{"compound": "trigonal Pb2Bi2Se5", "space_group": "P-3m1", "method": "r2SCAN+rVV10", "volume [Å³ per atom]": 29}
{"compound": "rutile-type ZrO2", "method": "GGA-PBEsol", "lowest optical phonon at the zone centre (negative if imaginary) [cm⁻¹]": 114.6, "mean electronic relative permittivity": 5.149, "long-wavelength refractive index (mean over directions)": 2.269, "birefringence (extraordinary less ordinary index)": 0.140, "experiment": "ZrO2 (baddeleyite, P21/c): size of the birefringence 0.07 (single crystal, at 589 nm); ZrO2 (phase not stated): electronic permittivity 4.8 (refractive index squared), refractive index 2.19 (average index)"}
{"compound": "CsCl-type AgGd", "method": "DFT-LDA", "magnetic moment [μB per atom]": 3.6}
{"compound": "MoAg", "space_group": "Cmmm", "system": "+1.5% shear strain between [010] and [100]", "method": "GGA-PBEsol", "lowest optical phonon at the zone centre (negative if imaginary) [cm⁻¹]": 71.67}